First-principles data

compound	space group	case	functional	defect formation enthalpy ΔH_f [eV]
MgGdIn	P-62m, hexagonal	neutral argon at an interstitial site, vs. pure elements, 27 atoms/cell	DFT (PBEsol)	4.72